{"compound": "Ti-Pt-Ga compound Ti₃Pt₂Ga", "space_group": "No. 123", "system": "Hg_{Ga}, substitution level 1/4", "method": "r2SCAN", "substitution energy [eV]": 1.2}
{"compound": "BaAgVTe3", "space_group": "P21/m", "system": "(001) surface, 9.5 Å film", "method": "r2SCAN", "surface energy [J/m²]": 0.3}